Calculated properties

half-Heusler ScAuSn(100) in F-43m, terminated by a half-occupied layer of Au over ScSn, from the bulk band edges
functional: HSE06
electron affinity: 3.74 eV

Sb3AsSe6(10-1) in P21/m, terminated by Se over Sb, from the bulk band edges
functional: r2SCAN+rVV10
electron affinity: 4.88 eV

Mg3ZnO4(111) in P4/mmm, terminated by ZnO over MgO, from the bulk band edges
functional: HSE06
electron affinity: 1.18 eV

BaDy2S4 in Pnma, (100) surface, ending in Ba over S, from the bulk band edges
functional: HSE06
remark: 4f levels left out
electron affinity: 2.25 eV

SnS2O6F2 in P21/c, (001) surface, ending in O over O, S, F, O, F and Sn, from the bulk band edges
functional: HSE06
electron affinity: 3.88 eV

Li2TaNbO6(10-10) in R3, terminated by 2 O over Li2TaNbO2, from the bulk band edges
functional: r2SCAN
electron affinity: 3.42 eV

Bi7O5F11(100) in C2, terminated by F over BiF, from the bulk band edges
functional: r2SCAN
electron affinity: 2.59 eV

beta-K2SO4-type Ba2SiO4(001), terminated by Ba over 2 O, from the bulk band edges
functional: HSE06
electron affinity: -1.39 eV

La2Mn2O3Se2(101) in I4/mmm, terminated by MnO over La, from the bulk band edges
functional: r2SCAN
electron affinity: 1.91 eV

Ba3InCl3F6(10-10) in P63/m, terminated by Cl over Ba and 2 F, from the bulk band edges
functional: r2SCAN
electron affinity: 2.03 eV

BeZnSi2P4(110) in I-4, terminated by BeSiP2 over ZnSiP2, from the bulk band edges
functional: r2SCAN
electron affinity: 4.23 eV

ThO2(110) in Fm-3m, terminated by ThO2 over ThO2, from the bulk band edges
functional: HSE06
electron affinity: -0.45 eV

NiGa2O4 in Imma, (110) surface, ending in half a plane of Ga over NiGaO4, from the bulk band edges
functional: r2SCAN+U
electron affinity: 3.94 eV

Ca2MgCrN4 in Pmn21, (110) surface, ending in Mg over CaN, from the bulk band edges
functional: HSE06
electron affinity: 0.41 eV

Ba2YWO6(010) in C2/m, terminated by YWO4 over O, from the bulk band edges
functional: r2SCAN+U
electron affinity: 2.32 eV

Ag2InGaTe4(102) in I-42m, terminated by Ag2InGaTe4 over Ag2InGaTe4, from the bulk band edges
functional: r2SCAN+rVV10
electron affinity: 4.82 eV

Sr3MoO6 in P21/c, (001) surface, ending in O over O and SrMo, from the bulk band edges
functional: HSE06
electron affinity: 2.56 eV

MgCd2S3(110) in Cmc21, terminated by MgCdS2 over MgCdS2, from the bulk band edges
functional: r2SCAN
electron affinity: 4.10 eV

CaSnF6(100) in Fm-3m, terminated by F over CaSnF4, from the bulk band edges
functional: HSE06
electron affinity: 3.57 eV

CdBeS2(110) in I-42d, terminated by S over CdBe, from the bulk band edges
functional: HSE06
electron affinity: 3.22 eV

Ba2ZnSi2O7(001) in C2/c, terminated by O over Ba and SiO, from the bulk band edges
functional: HSE06
electron affinity: 1.19 eV

SrMo3O6(PO4)2(10-1) in P21/m, terminated by O over MoO3, from the bulk band edges
functional: HSE06
electron affinity: 3.77 eV

CsYMo2O8(10-1) in P2/c, terminated by a half-occupied layer of O over O, from the bulk band edges
functional: r2SCAN
electron affinity: 3.78 eV

KNaNdNbO5(101) in P4/nmm, terminated by Na over 2 O, from the bulk band edges
functional: HSE06
remark: 4f levels left out
electron affinity: 0.31 eV